We ran PBEsol ΔSCF on r2SCAN+rVV10 geometries on a surface Hf atom (bonded to 6 O, and to O of the adsorbate; 1.8 Å below the adsorbate-free surface's top heavy atom; one of 2 alike) beside reacted BuPO3H2 (split into C4H10O3P (on Hf) and H (on O)) on hydroxylated ($\bar{1}$11) surface of monoclinic HfO$_{2}$ with 2.3 terminal and 2.3 bridging OH groups per nm² (surface coverage 0.76 nm⁻²) (remark: its lab check passed, but had no case like this; its calibration, in a metal, may not carry over; other products may be lower; less sure for a transition metal in a compound) and found that its Hf 4f7/2 BE (vs. E$_{vac}$ of the adsorbate-free surface, one-point calibration to experiment) is 21.08 eV. When a Hf atom (in Cl2HHfO; bonded to O and 2 Cl, and to 3 O of the surface) of the adsorbed product of the step O-HfCl3* + H2O → O-HfCl2(OH)* + HCl (earlier: HfCl4 binds at O-H and loses Cl as HCl) on hydroxylated α-Al$_{2}$O$_{3}$(0001) termination with 15.3 μ-OH/nm² (surface coverage 0.73 nm⁻²) is calculated with PBEsol ΔSCF on r2SCAN+rVV10 geometries (remark: its lab check passed, but had no case like this; its calibration, in a metal, may not carry over; the product may have lower forms; less sure for a transition metal in a compound), the Hf 4f7/2 BE (vs. E$_{vac}$ of the adsorbate-free surface, one-point calibration to experiment) is 20.51 eV. We ran HSE06 ΔSCF on r2SCAN+rVV10 geometries on a Hf atom (in Cl3Hf; bonded to 3 Cl, and to 2 O of the surface) of the adsorbed product of the step O-H* + HfCl4 → O-HfCl3* + HCl on α-quartz SiO$_{2}$(0001) surface at a geminal hydroxyl coverage of 9.7 nm⁻² (surface coverage 0.70 nm⁻²) (remark: its lab check passed, but had no case like this; its calibration, in a metal, may not carry over; the product may have lower forms; less sure for a transition metal in a compound) and found that its Hf 4f7/2 BE (vs. E$_{vac}$ of the adsorbate-free surface, one-point calibration to experiment) is 23.14 eV. We ran PBEsol ΔSCF on r2SCAN+rVV10 geometries on a Hf atom (bonded to 4 N, and to 3 N of the surface) of intact adsorbed Hf(NMe2)4 on bare (0001) β-Si$_{3}$N$_{4}$ (surface coverage 0.67 nm⁻²) (remark: its lab check passed, but had no case like this; the surface is metastable, as it has a lower form; partly dissociated, with a bond stretched by over 18%; its calibration, in a metal, may not carry over; less sure, as electrons probably drifted into a level that the hole pulls down; less sure for a transition metal in a compound) and found that its Hf 4f7/2 BE (vs. E$_{vac}$ of the adsorbate-free surface, one-point calibration to experiment) is 21.74 eV. We ran RPBE ΔSCF on r2SCAN+rVV10 geometries on a Hf atom (bonded to 4 Br, and to N of the surface) of intact adsorbed HfBr4 on bare (100) face of TiN (surface coverage 0.86 nm⁻²) (remark: its lab check passed, but had no case like this; its calibration, in a metal, may not carry over; less sure for a transition metal in a compound) and found that its Hf 4f7/2 binding energy (referenced to the Fermi level, calibrated to one measured line) is 15.75 eV. We ran r2SCAN ΔSCF on r2SCAN+rVV10 geometries on a Hf atom (in Cl3Hf; bonded to 3 Cl, and to 4 Mo of the surface) of the adsorbed product of the step HfCl4 → HfCl3* + Cl* on bare Mo(110) surface (surface coverage 0.89 nm⁻²) (remark: its lab check passed, but had no case like this; its calibration, in a metal, may not carry over; the product may have lower forms; less sure for a transition metal in a compound) and found that its Hf 4f7/2 binding energy (referenced to the Fermi level, calibrated to one measured line) is 15.44 eV. We ran PBEsol ΔSCF on r2SCAN+rVV10 geometries on a Hf atom (bonded to 3 N and 5 C, and to O of the surface) of intact adsorbed HfCp(NMe2)3 on bare amorphous InGaZnO4 (coverage 0.86 per nm²) (remark: its lab check passed, but had no case like this; one small patch, and a learned potential made the glass; its calibration, in a metal, may not carry over; less sure for a transition metal in a compound) and found that its Hf 4f7/2 BE (vs. E$_{vac}$ of the adsorbate-free surface, one-point calibration to experiment) is 21.46 eV. When a Hf atom (in Cl3Hf; bonded to 3 Cl, and to 2 O of the surface) of the adsorbed product of the step O-H* + HfCl4 → O-HfCl3* + HCl on hydroxylated (111)-oriented slab of bixbyite Y$_{2}$O$_{3}$ with 3.1 bridged OH groups per nm² (surface coverage 0.52 nm⁻²) is calculated with PBEsol ΔSCF on r2SCAN+rVV10 geometries (remark: its lab check passed, but had no case like this; its calibration, in a metal, may not carry over; the product may have lower forms; less sure for a transition metal in a compound), the Hf 4f7/2 BE (vs. E$_{vac}$ of the adsorbate-free surface, one-point calibration to experiment) is 20.01 eV. When a Hf atom (bonded to 4 Cl, and to P of the surface) of intact adsorbed HfCl4 on bare (110) face of InP (surface coverage 0.68 nm⁻²) is calculated with PBEsol ΔSCF on r2SCAN+rVV10 geometries (remark: its lab check passed, but had no case like this; its calibration, in a metal, may not carry over; less sure, as electrons probably drifted into a level that the hole pulls down; less sure for a transition metal in a compound), the Hf 4f7/2 BE (vs. E$_{vac}$ of the adsorbate-free surface, one-point calibration to experiment) is 21.41 eV. When a Hf atom (in C6H16HfN2; bonded to 2 N, and to 3 O of the surface) of the adsorbed product of the step O-H* + O-Hf(NEtMe)3* → (O)2Hf(NEtMe)2* + HNEtMe (earlier: Hf(NEtMe)4 binds at O-H and loses NEtMe as HNEtMe) on hexagonal La$_{2}$O$_{3}$(0001) hydroxylated to 10.0 OH groups/nm² (surface coverage 0.83 nm⁻²) is calculated with PBEsol ΔSCF on r2SCAN+rVV10 geometries (remark: its lab check passed, but had no case like this; one of several forms of this termination; the surface is metastable, as it has a lower form; its calibration, in a metal, may not carry over; the product may have lower forms; a little less sure, as it converged slowly; less sure for a transition metal in a compound), the Hf 4f7/2 BE (vs. E$_{vac}$ of the adsorbate-free surface, one-point calibration to experiment) is 18.20 eV. When a Hf atom (in C9H24HfN3; bonded to 3 N, and to O of the surface) of the adsorbed product of the step O-H* + Hf(NEtMe)4 → O-Hf(NEtMe)3* + HNEtMe on Ge(100)-(2×1) with every dimer capped by one OH and one H, the OH groups aligned on one side of the row (surface coverage 0.78 nm⁻²) is calculated with r2SCAN ΔSCF on r2SCAN+rVV10 geometries (remark: its lab check passed, but had no case like this; its calibration, in a metal, may not carry over; the product may have lower forms; less sure for a transition metal in a compound), the Hf 4f7/2 BE (vs. E$_{vac}$ of the adsorbate-free surface, one-point calibration to experiment) is 19.96 eV. When a Hf atom (in C9H24HfN3; bonded to 3 N, and to 2 O of the surface) of the adsorbed product of the step O-H* + Hf(NEtMe)4 → O-Hf(NEtMe)3* + HNEtMe on hydroxylated (111)-oriented slab of bixbyite In$_{2}$O$_{3}$ with 3.4 bridged OH groups per nm² (surface coverage 0.56 nm⁻²) is calculated with PBEsol ΔSCF on r2SCAN+rVV10 geometries (remark: its lab check passed, but had no case like this; its calibration, in a metal, may not carry over; the product may have lower forms; less sure for a transition metal in a compound), the Hf 4f7/2 BE (vs. E$_{vac}$ of the adsorbate-free surface, one-point calibration to experiment) is 19.19 eV.